## Sc-doped, O-deficient tetragonal HfO2 (P42/nmc) with Sc on 6.25% of cation sites and compensating vacancies on 1.56% of O sites, +3% biaxial strain relative to the polar phase's (111) plane, lowest-energy orientation for this phase, one Hf30Sc2O63 SQS cell
r2SCAN+rVV10 results
remark: the tetragonal cell is distorted, and is tetragonal only on average
volume per cation site: 33.81 Å3
mean biaxial stress (tension positive): 3.5 GPa